Simulation summary

Within HSE06, a Zr atom (bonded to 6 O at 2.00 to 2.73 Å; 1.8 Å from the defect's centre; 1.3 Å into the orthorhombic Hf0.5Zr0.5O2 from the interface) at an O vacancy (charge 0; 0.4 Å into the orthorhombic Hf0.5Zr0.5O2 from the interface) in a stack of Hf0.5Zr0.5O2 (orthorhombic, (100) orientation) on SiO2 (amorphous) (remark: one small model of the interface; the alloy is an ordered stand-in) is found to have a ground-state intrinsic atomic orbital (IAO) charge on the zirconium atom of 1.22 e.

A Zr atom (bonded to 1 H at 1.89 Å and 6 O at 2.08 to 2.33 Å; bonded to the added H; 1.6 Å into the amorphous ZrO2 from the interface) at interstitial H (charge -1; 0.3 Å into the amorphous ZrO2 from the interface) in a stack of non-crystalline ZrO2 layer over a non-crystalline Al2O3 underlayer was studied in HSE06 (remark: one small model of the interface), where its ground-state intrinsic atomic orbital (IAO) charge on the zirconium atom equals 1.52 e.